Simulation summary

Within r2SCAN+rVV10, Zn2I3Cl (space group C2) is found to have a volume of 33.9 Å³/atom.